Calculations on the reaction O-HfCl3* + AcOH → O-HfCl2(OAc)* + HCl (co-reactant's ligand exchange; following O-H* + HfCl4 → O-HfCl3* + HCl; the grafted Hf is bonded to one O and one OH of the surface) on SiO$_2$(101) surface (α-cristobalite) bearing 4.9 OH/nm² as single silanols (periodic surface cell, 1.63 nm²) with RPBE//r2SCAN+rVV10 (remark: not checked against measurements) yield a precursor-state adsorption energy before reaction (negative = bound) of -0.41 eV and a reaction energy after desorption of the gaseous product, relative to the separated reactants of -0.04 eV.